Computed values

formula, symmetry, method, magnetic moment [μB/atom]
orthorhombic GeNbO4, #33, DFT-r2SCAN, 0.00